Simulation summary

TaGe2 in I4/mmm was studied in r²SCAN, where its DOS within ~0.2 eV of EF equals 0.258 states/eV per atom, its mean carrier speed at the Fermi energy equals 8.467 10⁵ m/s, its direction-averaged ωp equals 5.828 eV, its intraband plasma frequency ωp (E ∥ ab) equals 6.269 eV, its intraband plasma frequency ωp (E ∥ c) equals 4.824 eV and its direction-averaged ρλ equals 13.82 10⁻¹⁶ Ω m². Within GGA-PBEsol, MnP-type WP in Pnma is found to have a DOS within ~0.2 eV of EF of 0.396 states/eV per atom. Within DFT-LDA, niobium sulfide (NbS2) in R-3m (biaxially strained by -1.5% in the (0001) plane, cell otherwise fixed) is found to have a DOS within ~0.2 eV of EF of 0.573 states/eV per atom and a mean carrier speed at the Fermi energy of 4.520 10⁵ m/s. Within DFT-LDA, CuIrGa2 in Fm-3m is found to have a DOS within ~0.2 eV of EF of 0.394 states/eV per atom, a mean carrier speed at the Fermi energy of 7.915 10⁵ m/s, a second-order elastic constant C11 of 191.0 GPa, a second-order elastic constant C12 of 199.4 GPa and a second-order elastic constant C44 of 56.72 GPa. Within r²SCAN, IrPt intermetallic in Pm-3m is found to have a DOS within ~0.2 eV of EF of 1.449 states/eV per atom and a mean carrier speed at the Fermi energy of 3.670 10⁵ m/s. zirconium titanium tin silicide (Zr3Ti3Sn2Si) in P-62m was studied in r²SCAN+SOC, where its DOS within ~0.2 eV of EF equals 0.516 states/eV per atom. Within BEEF-vdW, hafnium molybdenum silicide (HfMoSi) in P-62m (lattice parameters set to TaMoSi values) is found to have a DOS within ~0.2 eV of EF of 0.943 states/eV per atom. Ba2RhCu2 intermetallic in R-3m was studied in HSE12, where its DOS within ~0.2 eV of EF equals 0.546 states/eV per atom. RuNiGaMg intermetallic in Pmmm was studied in BEEF-vdW, where its DOS within ~0.2 eV of EF equals 0.455 states/eV per atom, its mean carrier speed at the Fermi energy equals 4.421 10⁵ m/s, its direction-averaged ωp equals 4.650 eV and its direction-averaged ρλ equals 12.87 10⁻¹⁶ Ω m². Within HSE12s, beta-MoB2 in R-3m is found to have a DOS within ~0.2 eV of EF of 0.256 states/eV per atom. Within r²SCAN, NbMnGa intermetallic in I4mm (remark: doubtful: it relaxed to a cell whose proportions differ from the given one's by over 8%) is found to have a DOS within ~0.2 eV of EF of 0.604 states/eV per atom, a mean carrier speed at the Fermi energy of 2.627 10⁵ m/s, a degree of spin polarisation around EF of -4.51 %, a G_VRH of 52.74 GPa, an isotropic Young's modulus in the Voigt–Reuss–Hill (VRH) scheme of 137.9 GPa and a second-order elastic constant C11 of 147.8 GPa. Sc4In2CN in P-3m1 was studied in mBEEF, where its DOS within ~0.2 eV of EF equals 0.402 states/eV per atom. rocksalt GaP was studied in r²SCAN, where its DOS within ~0.2 eV of EF equals 0.513 states/eV per atom and its mean carrier speed at the Fermi energy equals 8.159 10⁵ m/s. Within GGA-PBEsol, VPd2Pt intermetallic in P4/mmm is found to have a DOS within ~0.2 eV of EF of 1.080 states/eV per atom, a mean carrier speed at the Fermi energy of 2.326 10⁵ m/s, a degree of spin polarisation around EF of 84.18 %, a G_VRH of 106.6 GPa, an isotropic Young's modulus in the Voigt–Reuss–Hill (VRH) scheme of 277.6 GPa and a second-order elastic constant C11 of 328.2 GPa. ordered Ba0.5Ca0.5N2 in C2 was studied in HSE, where its DOS within ~0.2 eV of EF equals 0.333 states/eV per atom. Within MS-PBEl, Heusler FeCo2Ge in Fm-3m (-1.2% uniaxial strain along [110]) is found to have a DOS within ~0.2 eV of EF of 0.308 states/eV per atom, a mean carrier speed at the Fermi energy of 5.347 10⁵ m/s, a degree of spin polarisation around EF of 3.18 %, a max. atomic spin moment ms of 3.046 μB, an elastic strain energy of 1.245 meV/atom and a σ (uniaxial, tension positive) of -3.120 GPa.